| Compound | Space group | Theory | ⟨d⟩ from the In site to its 4 NNs [Å] |
|---|---|---|---|
| CuCdInS3 | Cm | HSE06 | 2.483 |